Crystal & Space group & System & Functional & Remark & Result \\
\hline
zircon-type HfSiO$_{4}$ & - & P–vacancy defect pair (P$_{Si}$–V$_{Hf}$), charge -1, C1 symmetry, local vibrational mode: the 2nd highest of 2 found about its light atoms, in a phonon gap & r²SCAN & its lab check passed, but had no case like this; further local modes may be missing; may lie within the host's longitudinal optical band & isotopic shift in harmonic frequency when the defect's ¹⁶O is replaced by ¹⁸O -14.2 cm^-1 \\
wurtzite GaN & - & Li–Li defect pair (Li$_{Ga}$–Li$_{i}$), charge -1, Cs symmetry, local vibrational mode: the highest of 9 found about its light atoms & r²SCAN & further local modes may be missing & isotope shift of the harmonic wavenumber (⁶Li in place of ⁷Li at both of the defect's Li) 52.6 cm-1; Δω$_{harm}$ (¹⁴N → ¹⁵N at an N site 1.85 Å from the defect Li) -4.3 cm^-1 \\
wurtzite ZnO & - & S–Sn defect pair (S$_{O}$–Sn$_{Zn}$), charge +2, C3v symmetry, local vibrational mode: the highest of 2 found about its light atoms, mainly a stretch of Sn-S, in a phonon gap & r²SCAN & its lab check passed, but had no case like this; further local modes may be missing & harmonic frequency shift Δω for ³⁴S relative to ³²S at the defect's sulfur site -6.3 cm^-1 \\
4H-SiC & #186 & B–O defect pair (B$_{C}$–O$_{i}$), 4H polytype, charge +1, Cs symmetry, local vibrational mode: the 4th highest of 4, in a phonon gap & r²SCAN & its lab check passed, but had no case like this & isotope shift of the harmonic wavenumber (¹³C in place of ¹²C at a nearby C) -7.0 cm-1 \\
wurtzite AlN & - & vacancy–H defect pair (V$_{Al}$–H$_{i}$), charge 0, Cs symmetry, local vibrational mode: the highest of 3, mainly a stretch of N-H & r²SCAN & the ground state's spin is unsure & change in harmonic wavenumber upon deuteration at the defect's H site -903.3 cm^-1; harmonic H/D frequency ratio with the defect's H replaced by D 1.370; Δω$_{harm}$ (¹⁴N → ¹⁵N at an N site 1.03 Å from the defect H) -7.0 cm^-1 \\
diamond cubic Si & - & C interstitial, charge 0, C2v symmetry, local vibrational mode: the highest of 2 & r²SCAN & - & harmonic vibrational frequency shift on substituting ¹³C for the defect's ¹²C -30.8 cm^-1 \\
α-quartz SiO2 & P3221 & C on Si's site next to interstitial Li, charge +1, C2 symmetry, local vibrational mode: the highest of 3, in a phonon gap & r²SCAN & its lab check passed, but had no case like this & harmonic vibrational frequency shift on substituting ¹³C for the defect's ¹²C -16.8 cm^-1 \\
β-Ga$_{2}$O$_{3}$ & - & C–H defect pair (C$_{O}$–H$_{i}$), charge +1, at a 3-fold site of O, C1 symmetry, local vibrational mode: the highest of 4, mainly a stretch of O-H & r²SCAN & rough, as the stretch pulls hard on its neighbours & change in harmonic wavenumber upon deuteration at the defect's H site -620.4 cm^-1; harmonic H/D frequency ratio with the defect's H replaced by D 1.361; Δω$_{harm}$ (¹⁶O → ¹⁸O at an O site 1.04 Å from the defect H) -9.3 cm^-1 \\
sapphire (Al$_{2}$O$_{3}$) & - & C–Cu defect pair (C$_{O}$–Cu$_{i}$), charge -1, C1 symmetry, local vibrational mode: the 2nd highest of 2 & r²SCAN & its lab check passed, but had no case like this & harmonic vibrational frequency shift on substituting ¹³C for the defect's ¹²C -27.4 cm^-1 \\
bixbyite In$_{2}$O$_{3}$ & - & C substitutional on O, charge +2, C1 symmetry, local vibrational mode: the 3rd highest of 3 & r²SCAN & its lab check passed, but had no case like this & harmonic vibrational frequency shift on substituting ¹³C for the defect's ¹²C -6.5 cm^-1 \\
InGaZnO4 & P2/m & Si on Ga's site next to a vacancy of Ga, Ga and Zn ordered in rows, charge -2, C1 symmetry, local vibrational mode: the 2nd highest of 4 & r²SCAN & its lab check passed, but had no case like this & harmonic vibrational frequency shift on substituting ³⁰Si for the defect's ²⁸Si -9.8 cm^-1; Δω$_{harm}$ (¹⁶O → ¹⁸O at an O site 1.65 Å from the defect Si) -17.5 cm^-1 \\
diamond (C) & - & C–H defect pair (C$_{i}$–H$_{i}$), charge +1, Cs symmetry, local vibrational mode: the 6th highest of 6 found about its light atoms, an asymmetric C-C-C stretch & r²SCAN & - & harmonic vibrational frequency shift on substituting ¹³C for the defect's ¹²C -15.9 cm^-1; change in harmonic wavenumber when one carbon-12 atom 1.44 Å from the defect's carbon is replaced by carbon-13 -19.4 cm^-1 \\
monoclinic HfO2 & P21/c & Si on Hf's site next to interstitial N, charge +2, C1 symmetry, local vibrational mode: the 3rd highest of 4, mainly a stretch of O-Si & r²SCAN & its lab check passed, but had no case like this & harmonic vibrational frequency shift on substituting ³⁰Si for the defect's ²⁸Si -8.5 cm^-1; Δω$_{harm}$ (¹⁶O → ¹⁸O at an O site 1.64 Å from the defect Si) -33.2 cm^-1 \\
β-Si$_{3}$N$_{4}$ & - & B substitutional on Si, charge 0, Cs symmetry, local vibrational mode: the highest of 2, in a phonon gap & r²SCAN & its lab check passed, but had no case like this & harmonic vibrational frequency shift on substituting ¹⁰B for the defect's ¹¹B 7.8 cm^-1 \\
zinc-blende SiGe & F-43m & interstitial H next to interstitial O, an ordered alloy, charge -1, Cs symmetry, local vibrational mode: the 8th highest of 8, mostly of atoms other than the defect's H and O, in a phonon gap & r²SCAN & its lab check passed, but had no case like this & isotopic shift in harmonic frequency when the defect's ¹⁶O is replaced by ¹⁸O -0.8 cm^-1 \\
baddeleyite (ZrO$_{2}$) & - & Nb–H defect pair (Nb$_{Zr}$–H$_{i}$), charge -1, C1 symmetry, local vibrational mode: the 2nd highest of 3 & r²SCAN & - & change in harmonic wavenumber upon deuteration at the defect's H site -333.1 cm^-1; harmonic H/D frequency ratio with the defect's H replaced by D 1.374 \\